DFT results

compound, space group, system, method, remark, result
theta-Al2O3, -, "N-on-O substitution, O site with Al coordination number 3 and average bond distance 1.79 Å, supercell moment 0 μB for charge +1, 1 μB for charge 0", r²SCAN, such values missed their lab check, "effective phonon energy (charge +1, along the +1/0 configuration coordinate) 70 meV; relaxation energy (charge 0, from the geometry of charge +1) 4.14 eV; Huang Rhys factor (charge 0, from the geometry of charge +1) 90; effective phonon energy (charge 0, along the +1/0 configuration coordinate) 44 meV"
rhombohedral perovskite LaAlO3, -, "Ca-on-La substitution, μ_tot(q = +1) = 2 μB, μ_tot(q = 0) = 1 μB", DD-r²SCAN, such values missed their lab check, "effective phonon energy (charge +1, along the +1/0 configuration coordinate) 29 meV; relaxation energy (charge 0, from the geometry of charge +1) 1.21 eV; Huang Rhys factor (charge 0, from the geometry of charge +1) 30; effective phonon energy (charge 0, along the +1/0 configuration coordinate) 35 meV; emission width at 0 K (electron capture at charge +1) 0.57 eV"
diamond-cubic Ge, -, "Al–S complex (Al_Ge–S_Ge), μ_tot(q = 0) = 1 μB, μ_tot(q = -1) = 0 μB", HSE06, it has rearranged away from the named sites; one vibration describes it poorly; such values missed their lab check, "effective phonon energy (charge 0, along the 0/-1 configuration coordinate) 12 meV; Huang Rhys factor (charge -1, from the geometry of charge 0) 19; effective phonon energy (charge -1, along the 0/-1 configuration coordinate) 13 meV"
diamond cubic Si, -, "Ge–F complex (Ge_Si–F_i), total magnetization (μB): 1 for q = 0, 0 for q = -1, metastable minimum for q = 0", DD-r²SCAN, one charge is never the lowest (negative U); the pair isn't bound at some charges; such values missed their lab check, "effective phonon energy (charge 0, along the 0/-1 configuration coordinate) 25 meV; relaxation energy (charge -1, from the geometry of charge 0) 0.17 eV; Huang Rhys factor (charge -1, from the geometry of charge 0) 5.3; effective phonon energy (charge -1, along the 0/-1 configuration coordinate) 32 meV; emission width at 0 K (electron capture at charge 0) 0.19 eV"
zinc-blende ZnSe, "F-43m, no. 216", "Au-on-Zn substitution, μ_tot(q = +1) = 2 μB, μ_tot(q = 0) = 1 μB", HISS, such values missed their lab check, "effective phonon energy (charge +1, along the +1/0 configuration coordinate) 7 meV; relaxation energy (charge 0, from the geometry of charge +1) 0.23 eV; Huang Rhys factor (charge 0, from the geometry of charge +1) 24; effective phonon energy (charge 0, along the +1/0 configuration coordinate) 8 meV; emission width at 0 K (electron capture at charge +1) 0.12 eV"
monoclinic InGaZnO4, "P2/m, no. 10", "Sn–vacancy complex (Sn_In–V_Zn), cation-ordered structure, In site coordinated by 6 O, average distance 2.19 Å, total magnetic moment 1 μB for q = 0 and 0 μB for q = -1", r²SCAN, one charge is never the lowest (negative U); such values missed their lab check, "effective phonon energy (charge 0, along the 0/-1 configuration coordinate) 26 meV; relaxation energy (charge -1, from the geometry of charge 0) 0.42 eV; Huang Rhys factor (charge -1, from the geometry of charge 0) 9.0; effective phonon energy (charge -1, along the 0/-1 configuration coordinate) 31 meV; emission width at 0 K (electron capture at charge 0) 0.37 eV"
HfZrO4, "Pc, no. 7", "Ga–vacancy complex (Ga_Hf–V_O), at an O site coordinated by 2 Hf and 1 Zr (mean distance 2.11 Å), magnetic moment 1 μB in charge state +2 and 0 μB in charge state +1", DD-r²SCAN, such values missed their lab check, "effective phonon energy (charge +2, along the +2/+1 configuration coordinate) 28 meV; relaxation energy (charge +1, from the geometry of charge +2) 1.49 eV; Huang Rhys factor (charge +1, from the geometry of charge +2) 42; effective phonon energy (charge +1, along the +2/+1 configuration coordinate) 31 meV; emission width at 0 K (electron capture at charge +2) 0.56 eV"
cubic Sc2O3, -, "Mg-on-Sc substitution, Sc sublattice position coordinated by 6 O atoms, mean separation 2.12 Å, total spin magnetization 1 μB (charge state 0), 0 μB (charge state -1), metastable state of the -1 defect", r²SCAN, the same atoms are lower as another defect; such values missed their lab check, "effective phonon energy (charge 0, along the 0/-1 configuration coordinate) 30 meV; relaxation energy (charge -1, from the geometry of charge 0) 0.89 eV; Huang Rhys factor (charge -1, from the geometry of charge 0) 16; effective phonon energy (charge -1, along the 0/-1 configuration coordinate) 47 meV; emission width at 0 K (electron capture at charge 0) 0.60 eV"
3C-SiC, "F-43m, no. 216", "Sc-on-Si substitution, μ_tot(q = +1) = 0 μB, μ_tot(q = 0) = 1 μB", HSE06, the spin is unsure; may be a broken-symmetry spin state; such values missed their lab check, "effective phonon energy (charge +1, along the +1/0 configuration coordinate) 45 meV; relaxation energy (charge 0, from the geometry of charge +1) 0.41 eV; Huang Rhys factor (charge 0, from the geometry of charge +1) 7.6; effective phonon energy (charge 0, along the +1/0 configuration coordinate) 47 meV"
monoclinic HfO2, -, "La–Zr complex (La_Hf–Zr_Hf), μ_tot(q = 0) = 1 μB, μ_tot(q = -1) = 0 μB", HSE06, such values missed their lab check, "effective phonon energy (charge 0, along the 0/-1 configuration coordinate) 26 meV; relaxation energy (charge -1, from the geometry of charge 0) 1.55 eV; Huang Rhys factor (charge -1, from the geometry of charge 0) 48; effective phonon energy (charge -1, along the 0/-1 configuration coordinate) 28 meV; emission width at 0 K (electron capture at charge 0) 0.61 eV"
wurtzite GaN, P63mc, "Be on Ga's site next to a vacancy of Ga, net spin 2 μB at charge +2 and 1 μB at charge +1", r²SCAN, the same atoms are lower as another defect; such values missed their lab check, "effective phonon energy (charge +2, along the +2/+1 configuration coordinate) 33 meV; relaxation energy (charge +1, from the geometry of charge +2) 0.59 eV; Huang Rhys factor (charge +1, from the geometry of charge +2) 15; effective phonon energy (charge +1, along the +2/+1 configuration coordinate) 33 meV; emission width at 0 K (electron capture at charge +2) 0.38 eV"